First-principles data

an intermediate of the gas-phase protolysis TiCpCl3 + N2H4 → Ti(NH2NH)CpCl2 + HCl (singlet, whose only reacting bonds are the old H-N and the new Ti-N) was studied in ωB97X-D3(BJ), where its Ti-Cl distance (bond that the reaction breaks) equals 4.19 Å, its Ti-Cl Mayer bond order (bond that the reaction breaks) equals 0.00, its H-N distance (bond that the reaction breaks) equals 1.05 Å, its H-N Mayer bond order (bond that the reaction breaks) equals 0.82, its Ti-N distance (bond that the reaction forms) equals 2.09 Å and its Ti-N Mayer bond order (bond that the reaction forms) equals 1.22. Within ωB97X-D3(BJ), the pre-reaction complex of the gas-phase ligand exchange TiH₃Cl + SiH₄ → TiH₄ + SiH₃Cl (singlet) is found to have a Ti-Cl distance (bond that the reaction breaks) of 2.20 Å, a Ti-Cl Mayer bond order (bond that the reaction breaks) of 1.06, a Si-H distance (bond that the reaction breaks) of 1.54 Å, a Si-H Mayer bond order (bond that the reaction breaks) of 0.71, a Ti-H distance (bond that the reaction forms) of 1.99 Å and a Ti-H Mayer bond order (bond that the reaction forms) of 0.25. the post-reaction complex for the gas-phase ligand metathesis TiH₂Cl₂ + SiH₄ → TiH₃Cl + SiH₃Cl (singlet) was studied in ωB97X-D3(BJ), where its Ti-Cl distance (bond that the reaction breaks) equals 2.62 Å, its Ti-Cl Mayer bond order (bond that the reaction breaks) equals 0.34, its Si-H distance (bond that the reaction breaks) equals 1.80 Å, its Si-H Mayer bond order (bond that the reaction breaks) equals 0.38, its Ti-H distance (bond that the reaction forms) equals 1.74 Å and its Ti-H Mayer bond order (bond that the reaction forms) equals 0.58. Within ωB97X-D3(BJ), the gas-phase abstraction TiCpCl3 + GeH3 → TiCpCl2 + GeH3Cl is found to have a Ti-Cl distance (reacting bond in the first reactant) of 2.21 Å, a Ti-Cl Mayer bond order (reacting bond in the first reactant) of 1.14 and a Hirshfeld charge on the Ti in the first reactant of 0.35 e.